Simulation summary

gaseous RhH(PF3)4 by PBE0-D3(BJ) => shortest Rh-P distance (centre to ligand) 2.210 Å, longest Rh-P distance (centre to ligand) 2.226 Å, Rh-H distance (centre to ligand) 1.593 Å, intrinsic atomic orbital charge on the central Rh 0.00 e, Bader charge on the central Rh -0.19 e